Crystal	Space group	Method	Average volume per atom [A^3/atom]
cubic Ce-Pt-In compound CePt4In	F-43m	DFT (PBEsol)	18.1
rhombohedral MgGa2GeO6	R-3	BLYP	11.0